Computed values

Crystal  Theory  NH3 binding energy [kJ/mol]  H2O binding energy [kJ/mol]  PH3 binding energy [kJ/mol]
Cd-doped AlAsO4 (ATO framework) with a charge-compensating proton  r2SCAN-D4  104  81.3  70.4